formula & space group & case & theory & energy relative to the unstrained cell [meV/atom] & mean in-plane stress, positive in tension [GPa] \\
\hline
Sn$_2$OF$_2$ & C2/m & ε$_{biax}$ = +0.5% in the (001) plane & rev-vdW-DF2 & -0.090 & 0.166 \\